Computed values

1. gas-phase addition pathway from OsO4 + HI to OsO3(OH)I: ωB97X-D3(BJ) Hirshfeld charge on the Os in the first reactant 0.97 e, H-I distance (reacting bond in the second reactant) 1.61 Å, H-I Mayer bond order (reacting bond in the second reactant) 0.99